Simulation summary

| Crystal | Space group | Functional | Remark | Result |
|---|---|---|---|---|
| SrLaAlS<sub>4</sub> | P2<sub>1</sub>/m | r2SCAN | has imaginary modes | minimum phonon frequency (negative if imaginary) -58 cm-1; upper limit of the phonon spectrum 517 cm-1; frequency of the highest longitudinal optical (LO) mode at the Γ point 517 cm-1 |
| CaWSbO<sub>6</sub> | C2/c | r2SCAN+U | has imaginary modes | minimum phonon frequency (negative if imaginary) -88 cm-1; upper limit of the phonon spectrum 731 cm-1; frequency of the highest longitudinal optical (LO) mode at the Γ point 721 cm-1 |
| IrGa3 | P42/mnm | r2SCAN | has imaginary modes | minimum phonon frequency (negative if imaginary) -36 cm-1 |
| CaSn<sub>2</sub>F<sub>6</sub> | P-1 | r2SCAN+rVV10 | has imaginary modes | minimum phonon frequency (negative if imaginary) -22 cm-1; upper limit of the phonon spectrum 522 cm-1; frequency of the highest longitudinal optical (LO) mode at the Γ point 522 cm-1 |
| BaTiGe3O9 | P-6c2 | r2SCAN | has imaginary modes | minimum phonon frequency (negative if imaginary) -29 cm-1; upper limit of the phonon spectrum 934 cm-1 |
| Ruddlesden–Popper K<sub>2</sub>La<sub>2</sub>Ti<sub>3</sub>O<sub>10</sub> | - | r2SCAN | has imaginary modes | minimum phonon frequency (negative if imaginary) -186 cm-1; upper limit of the phonon spectrum 884 cm-1; frequency of the highest longitudinal optical (LO) mode at the Γ point 884 cm-1 |
| AgCrS<sub>2</sub> | R3m | r2SCAN | has imaginary modes | minimum phonon frequency (negative if imaginary) -13 cm-1; upper limit of the phonon spectrum 390 cm-1; frequency of the highest longitudinal optical (LO) mode at the Γ point 388 cm-1 |
| La3MnWO6S3 | P63/m | r2SCAN | has imaginary modes | minimum phonon frequency (negative if imaginary) -132 cm-1 |
| Sr2SnTe3 | Immm | r2SCAN+rVV10 | has imaginary modes | minimum phonon frequency (negative if imaginary) -59 cm-1; upper limit of the phonon spectrum 162 cm-1; frequency of the highest longitudinal optical (LO) mode at the Γ point 162 cm-1 |
| Rb<sub>3</sub>YF<sub>6</sub> | Fm-3m | r2SCAN | has imaginary modes | minimum phonon frequency (negative if imaginary) -100 cm-1; upper limit of the phonon spectrum 505 cm-1 |
| Al<sub>2</sub>Ge<sub>2</sub>O<sub>7</sub> | P2<sub>1</sub>/c | r2SCAN | has imaginary modes | minimum phonon frequency (negative if imaginary) -45 cm-1; upper limit of the phonon spectrum 1105 cm-1; frequency of the highest longitudinal optical (LO) mode at the Γ point 1105 cm-1 |
| hexagonal WO<sub>3</sub> | P6/mmm | r2SCAN | has imaginary modes | minimum phonon frequency (negative if imaginary) -308 cm-1; upper limit of the phonon spectrum 1043 cm-1 |